{"compound": "EtOH adsorbed on α-quartz SiO2(10-10) with 7.6 vicinal silanols per nm²", "system": "coverage 0.76 per nm², intact", "method": "HSE06-D3//r2SCAN+rVV10", "remark": "the same calculation in r2SCAN+rVV10 missed its lab check", "E_ad (negative values indicate attraction to the surface) [eV]": -0.80}
{"compound": "Al(C2H5)Cl adsorbed on RuAl(110) exposing both Al and Ru atoms", "method": "RPBE//rev-vdW-DF2", "remark": "the same calculation in rev-vdW-DF2 missed its lab check", "formation energy w.r.t. Al(s) + CH4(g) + HCl(g) + H2(g) [eV]": -0.46}
{"compound": "pristine Cu(111) surface", "system": "reaction Me* → CH2* + H* (ligand's decomposition on a metal; following CH4 → Me* + H), 0.88 nm² cell", "method": "r2SCAN+rVV10", "zero-point vibrational energy correction to the barrier height [eV]": -0.18, "difference in zero-point energy between products and reactants (products minus reactants) [eV]": -0.14}
{"compound": "amorphous HfO2 with a surface fluorine density of 6.7 nm⁻²", "system": "surface Hf atom (bonded to 3 O and 3 F, and to O of the adsorbate; 2.7 Å below the adsorbate-free surface's top heavy atom) beside intact adsorbed iPrOH, coverage 0.84 per nm²", "method": "HSE06 ΔSCF on r2SCAN+rVV10 geometries", "remark": "its lab check passed, but had no case like this; one small patch, and a learned potential made the glass; the surface is metastable, as it has a lower form; a bond of the surface opens; less sure for a transition metal in a compound", "Hf 4f7/2 CLS relative to the substrate component [eV]": 0.68}
{"compound": "F elimination from adsorbed SiFCH3 to adsorbed SiCH3 on Si-terminated ZrSi2(021) (lattice axes c < a < b)", "method": "harmonic transition-state theory on r2SCAN+rVV10//rev-vdW-DF2", "remark": "the same calculation in rev-vdW-DF2 missed its lab check on barriers; the barrier may be too low, as DFT didn't follow the whole path", "log10 of the forward rate constant in s⁻¹ at 200 °C": 5.8, "log10 of the forward rate constant in s⁻¹ at 300 °C": 7.0, "log10 of the forward rate constant in s⁻¹ at 400 °C": 7.8, "log10 of the backward rate constant in site⁻¹ s⁻¹ at 300 °C and unit coverages": 4.2}
{"compound": "amorphous In-Ga-O with In:Ga = 3:1", "system": "O atom (neighbours In at 2.13 Å (which has 6 O), In at 2.14 Å (5 O), In at 2.19 Å (6 O), In at 2.20 Å (7 O)), defect-free, quenched sample 7, 1 eV broadening, energy scale calibrated to ZnO's measured peak", "method": "r2SCAN with half a core hole", "remark": "such values missed their lab check; a learned potential made the glass", "O K-edge absorption onset at a cross section of 0.25 Mb [eV]": 531.65, "centroid energy of the O K-edge absorption spectrum between 528 and 548 eV [eV]": 538.59, "O K-edge XAS peak position (1st of 3 peaks) [eV]": 533.6, "position of the 2nd of 3 oxygen K-edge absorption peaks [eV]": 537.9, "photon energy at the 3rd of 3 O K-edge absorption maxima [eV]": 542.0}
{"compound": "ordered Ga0.5Al0.5Sb", "space_group": "P-4m2, tetragonal", "system": "K-for-Al substitution, an ordered alloy", "method": "HSE06", "remark": "spin-orbit coupling matters here, and is left out; may be too deep", "acceptor ionization energy (0/1-) [eV]": 0.32, "(0/1-) level's depth below the conduction band minimum [eV]": 0.77, "(1-/2-) level relative to the valence band maximum [eV]": 0.58, "(1-/2-) level's depth below the conduction band minimum [eV]": 0.51}
{"compound": "fragmentation SiF2CH3(a) → CH3(a) + SiF2(a) on (210)-oriented HfSi with silicon termination (axis convention b < c < a)", "method": "rev-vdW-DF2", "carbon-silicon distance in the activated complex (bond being broken) [Å]": 2.94, "magnitude of the TS imaginary frequency with the slab atoms held fixed [cm-1]": 78, "q_Bader(ads) at the TS [e]": -0.88, "zero-point vibrational energy correction to the forward reaction barrier [eV]": -0.06}